First-principles data

Task: estimate the DFT-r2SCAN result for a Si vacancy with added 3 H near the interface of HfO2/SiO2 on Si0.75Ge0.25(001) strained to Si (3.1 Å into the Si0.75Ge0.25 from interface 1, the upper (001) face of Si0.75Ge0.25 against SiO2) (remark: one site in one model; the defect moves or rebonds away from this site; an unsure charge correction; not checked against measurements).
Answer: binding energy (positive if bound) relative to 3 separate atoms of interstitial H 6.6 Å into the Si0.75Ge0.25 (Fermi level at the VBM of Si0.75Ge0.25) 3.01 eV, binding energy (positive if bound) relative to 3 separate atoms of interstitial H 6.6 Å into the Si0.75Ge0.25 (Fermi level at mid-gap of Si0.75Ge0.25) 2.72 eV and binding energy (positive if bound) relative to 3 separate atoms of interstitial H 6.6 Å into the Si0.75Ge0.25 (Fermi level at the CBM of Si0.75Ge0.25) 0.87 eV